First-principles data

HCHO adsorbed on the Cu (111) facet
functional: rev-vdW-DF2
shortest adsorbate-to-substrate C–Cu bond distance: 2.08 Å
shortest adsorbate-to-substrate O–Cu bond distance: 2.08 Å
d(C–H) in the adsorbate: 1.10 Å
d(C–O) in the adsorbate: 1.33 Å